Within PET-MAD-S 1.6 (machine-learned potential), a (11$\bar{2}$0) slab of AgHg$_{2}$InY$_{4}$ (R$\bar{3}$m) (5.2 Å thick) is found to have a surface energy σ of 1.03 J/m2.
A (11$\bar{2}$0) slab of Al$_{2}$NP (R3m) (6.9 Å thick) was studied in PBEsol+D3(BJ), where its computed E$_{g}$ (direct) equals 1.337 eV.
A (0001) slab of Fe$_{2}$Ni$_{9}$Pt (P$\bar{3}$m1) (12.4 Å thick) was studied in PBE, where its nearest-neighbor distance averaged over all atoms equals 2.501 Å, its slab thickness d between the centres of the outermost atoms equals 10.32 Å and its minimum interatomic distance equals 2.473 Å.
Within RPBE, a (010) slab of BiGaNi$_{2}$ (Pmc2$_{1}$) (12.0 Å thick) is found to have a vacuum work function of 3.86 eV.